DFT results

GaTeCl [Pnnm, orthorhombic], gap: HSE06, wavelength: 589, thickness: 500 by an independent-particle absorption spectrum (r2SCAN+rVV10, shifted to HSE06's gap) => computed offset of the absorption edge above E$_g$ 0.15 eV, variation of the optical absorption onset with polarisation 0.21 eV